| Compound | Space group | Case | Method | avg. 1NN radial relaxation around the defect (+ outward, − inward) [Å] | Displacement d_max of the most displaced host atom [Å] |
|---|---|---|---|---|---|
| MoCrC2 | P6_3/mmc | neutral chromium monovacancy (V_Cr), 32-atom cell | PBEsol | 0.099 | 0.104 |
| BiTeI | P3m1 | neutral I-on-Te antisite, 27-atom cell | r2SCAN+D3(BJ) | 0.111 | 0.111 |
| HfTa4C5 (tetratantalum hafnium pentacarbide) | R-3m | neutral carbon monovacancy (V_C) (site 1 of 3), 40-atom cell | PBEsol | 0.052 | 0.066 |
| ordered Cd0.5Zn0.5O | R3m | neutral oxygen monovacancy (V_O) (next to 3 Cd and 1 Zn), 28-atom cell | PBEsol | -0.196 | 0.333 |
| ordered TiSi0.5Ge0.5 | Pmmm | neutral germanium monovacancy (V_Ge), 32-atom cell | PBEsol | -0.038 | 0.069 |
| In7AlN8 | Cm | neutral N vacancy (site 1 of 6), 32-atom cell | r2SCAN | 0.021 | 0.454 |
| TaNbW2C4 | P3m1 | neutral tungsten monovacancy (V_W) (site 1 of 2), 32-atom cell | PBEsol | -0.018 | 0.132 |
| Nb6AsP5 | C2 | neutral phosphorus monovacancy (V_P) (site 2 of 3), 36-atom cell | PBE | 0.023 | 0.052 |